DFT results

Co1 Si2 [Fm-3m], randomly distributed Si vacancies, c = 2.9/100 per lattice site, or 4% relative to Si sites only | r2SCAN on PBEsol geometries | density of states at the Fermi level: 0.34 states/(eV atom)
monoclinic HfO2 (P21/c) with Al on 6.25% of its metal sites, 1.56% of its O sites vacant as charge compensation and an extra 3.12% vacant without it, σ = 0, single SQS configuration, Hf30Al2O61 | DFT-PBEsol (remark: not checked against measurements) | shortest pseudocubic lattice parameter: 5.091 Å | intermediate pseudocubic lattice constant: 5.136 Å | length of the longest pseudocubic cell edge: 5.253 Å